First-principles data

bare Al(111), O atom (bonded to N, and to Al of the surface) of intact adsorbed N2O, coverage 0.91 per nm²; r²SCAN ΔSCF on r²SCAN+rVV10 geometries (remark: its lab check passed, but had no case like this; at best metastable, as a reacted form is lower); O 1s core-level binding energy (CLBE, Fermi-level reference, aligned to one measured peak) 531.09 eV
fluorinated α-Al2O3(0001), with 15.3 bridging F per nm², then modified (O replaced by 2 F: 4.4 per nm²), recoil ejection of AlF from the surface, outward-normal kick to the whole AlF group incl. shared ligands, 5 Al-F and 1 F-Al bonds to the surface, Al 1.17 Å below the highest atom, 1.37 nm² cell, 0 K, single trajectory at 10.09 eV recoil; r²SCAN molecular dynamics; potential energy change ΔV at 109.63 fs along the trajectory 6.06 eV; potential energy change ΔV at 137.94 fs along the trajectory 6.41 eV; potential energy change ΔV at 173.94 fs along the trajectory 7.20 eV
In-Zn-O in the amorphous phase (In:Zn at. ratio 2:1), In atom (bonded to 6 O; to 5 O without the defect; 3.50 Å from the defect) at an O vacancy holding two H (charge +2; as one H on metal and a hydroxyl; the missing O was bonded to 4 In; nearest metals In at 1.9 Å, In at 2.0 Å, In at 2.4 Å, In at 2.6 Å and In at 3.3 Å); HSE06 on r²SCAN geometries (remark: such values missed their lab check, which had only other elements; a learned potential made the glass; includes a lasting rearrangement of the glass); ¹¹⁵In NQCC (C_Q) -141 MHz
monoclinic ZrO₂ (space group P2₁/c, #14), Cl_O-V_O pair, charge 0, spin 1/2, on the O site with 3 Zr at a mean 2.09 Å and the O site with 3 Zr at a mean 2.09 Å, about C1 symmetry, nucleus: O with 4 Zr at 2.14 to 2.27 Å, 3.78 Å from the atom with the most spin; r²SCAN on HSE06 geometries; ¹⁷O CQ -0.47 MHz; Voronoi spin population of the atom 0.030 electrons
TaF5 adsorbed on Si(100)-(2×1), with one Cl on each dimer atom, coverage 0.85 per nm², intact; r²SCAN+rVV10 (remark: at best metastable, as a reacted form is lower in r2SCAN+rVV10); Q_Bader(adsorbate), net -0.09 e; ΔE_vac on adsorption 0.29 eV
Ga dangling bond with N_3 back-bonding and an added H, near the Si₃N₄/GaN interface on the polar faces, d = 0.6 Å into GaN, interface 1: Ga-polar GaN(0001)/Si₃N₄; TASK (remark: one site in one model; shallow levels aren't counted; a lower structure may be missing; the passivant doesn't stay bonded at the defect; a form with H as a separate proton is probably lower; the defect moves or rebonds away from this site); stable charge state at the VBM of GaN 0.00 e; q(EF = E_CBM), GaN -2 e
β-Si₃N₄(0001) (6.0 OH/nm², 6.0 NH/nm²), ordered monolayer of the silanetriol C12H25F3O3Si (O-H* + R-Si(OH)3 → O-Si(OH)2R* + H2O, R = 12,12,12-trifluorododecyl); rev-vdW-DF2 (remark: this kind of calculation missed its lab check; the silanes aren't cross-linked); energetically most favourable coverage on a per-molecule basis, of 2 and 4 2.00 molecules/nm²
GaS (space group P63/mmc), β-GaS-type structure, in tension along [0001], other stresses relaxed; r²SCAN+rVV10; gap between the layers (at 0% tensile strain) 3.202 Å; gap between the layers (at 1% tensile strain) 3.270 Å; gap between the layers (at 1.75% tensile strain) 3.323 Å; gap between the layers (at 2.5% tensile strain) 3.380 Å; gap between the layers (at 3.8% tensile strain) 3.467 Å